DFT results

[DFT (r2SCAN)] trigonal NaY2S3 (01-12) surface (#164): work function φ = 2.72 eV
[r2SCAN+rVV10] monoclinic Eu3IrC4 (111) surface (#12): work function φ = 2.93 eV
[DFT (r2SCAN)] orthorhombic Lu2Ir3Al9 (110) surface (#63): work function φ = 4.48 eV
[DFT (r2SCAN)] monoclinic MnRhPdGa (12-2) surface (#11): work function φ = 4.70 eV